DFT results

crystal & space group & case & method & result \\
\hline
potassium silver fluoride KAgF6 & R-3m, No. 166 & - & r2SCAN meta-GGA & softest optical mode frequency at q = 0 (negative if unstable) -49.51 cm^-1; average electronic part of the relative permittivity 2.749; directionally averaged long-wavelength refractive index 1.658 \\
Be2Cd2ZnHgS6 & Cm, No. 8 & strained +2.25% in shear between [100] and [010] & DFT (PBEsol) & softest optical mode frequency at q = 0 (negative if unstable) 27.26 cm^-1 \\
cobalt aluminum germanide CoAlGe & P4/nmm, No. 129 & - & PET-OMat-S (machine-learned potential) & softest optical mode frequency at q = 0 (negative if unstable) 134.2 cm^-1 \\
yttrium tungsten oxide Y6WO12 & R-3, No. 148 & biaxially strained by +1.5% in the (11-20) plane & r2SCAN meta-GGA & softest optical mode frequency at q = 0 (negative if unstable) 106.9 cm^-1; average electronic part of the relative permittivity 4.189; directionally averaged long-wavelength refractive index 2.047 \\
GaAl3Sb3As & Pmm2, No. 25 & biaxially strained by +1.5% in the (100) plane & SevenNet-l3i5 (machine-learned potential) & softest optical mode frequency at q = 0 (negative if unstable) 57.78 cm^-1 \\
Mg-La-Zn compound Mg4LaZn & P4/mmm, No. 123 & - & AM05 & softest optical mode frequency at q = 0 (negative if unstable) 73.32 cm^-1 \\
Mo-Pt-Cu compound Mo6PtCu & Pm-3, No. 200 & - & DFT (PBEsol) & softest optical mode frequency at q = 0 (negative if unstable) 115.2 cm^-1; electron-phonon coupling constant λ 0.502; electron mean free path at 300 K 3.824 nm \\
B4NPAs2 & P-4m2, No. 115 & - & DFT (PBEsol) & softest optical mode frequency at q = 0 (negative if unstable) 57.44 cm^-1 \\